monoclinic hafnium(IV) oxide, niobium-lutetium pair (Nb_Hf–Lu_Hf), charge -1, spin 1/2, about C1 symmetry, nucleus: Hf with 7 O at 2.04 to 2.24 Å, 3.41 Å from the atom with the most spin by PBEsol on HSE06 geometries (remark: hardly checked against measurements for such a metal; the isotropic part lacks core polarization) → isotropic ¹⁷⁷Hf hyperfine coupling a 22.3 MHz, axial ¹⁷⁷Hf hyperfine coupling b (A∥ = a + 2b) 0.45 MHz